Calculations on an isolated sheet of HfSTe (bilayer, one layer rotated by 180°, S directly above Hf) with DFT (LDA) yield a DOS near EF (about ±0.2 eV) of 0.342 states/eV per atom.

Calculations on an isolated sheet of TaS2 (bilayer, parallel stacking, S over S) with rev-vdW-DF2 yield a DOS near EF (about ±0.2 eV) of 0.515 states/eV per atom and an interlayer binding energy of the bilayer of 0.274 J m⁻².

With DFT (LDA), we obtain for an isolated sheet of ZrSeTe (2L, parallel, top-layer Se over bottom-layer Zr) a DOS near EF (about ±0.2 eV) of 0.260 states/eV per atom.

Calculations on a sheet of IrO2 (two layers, turned 180°, O over a deeper O) with r2SCAN+rVV10 yield a DOS near EF (about ±0.2 eV) of 0.840 states/eV per atom.

With PBE+D3(BJ), we obtain for an isolated sheet of TiSe2 (bilayer, one layer rotated by 180°, Se directly above Ti) a DOS near EF (about ±0.2 eV) of 0.301 states/eV per atom and an interlayer binding energy of the bilayer of 0.485 J m⁻².

Calculations on an isolated sheet of Ta2SiS2 with DFT (r2SCAN) yield a DOS near EF (about ±0.2 eV) of 0.315 states/eV per atom.

Calculations on an isolated sheet of VS2 (bilayer, 180° twist, S on top of S) with DFT (LDA) yield a DOS near EF (about ±0.2 eV) of 0.962 states/eV per atom and a maximum local spin moment of 0.000 μ_B.

Calculations on a sheet of FeBr2 with DFT-PBE yield a DOS near EF (about ±0.2 eV) of 0.865 states/eV per atom, a spin polarization near EF of -100 % and a maximum local spin moment of 3.385 μ_B.

With DFT (LDA), we obtain for an isolated sheet of TiSSe (2L, parallel, top-layer Se over bottom-layer Ti) a DOS near EF (about ±0.2 eV) of 0.264 states/eV per atom.

With LDA (VWN), we obtain for an isolated sheet of Al2GeI2 (bilayer, parallel stacking, I over I) a DOS near EF (about ±0.2 eV) of 0.218 states/eV per atom.

Calculations on an isolated sheet of NbS2 (bilayer, parallel stacking, S over S) with DFT (LDA) yield a DOS near EF (about ±0.2 eV) of 0.826 states/eV per atom.